First-principles data

H<sub>2</sub>P<sub>2</sub>ZrO<sub>6</sub> [P-3m1, #164], 2D form, 2L | r2SCAN | ionization energy: 6.88 eV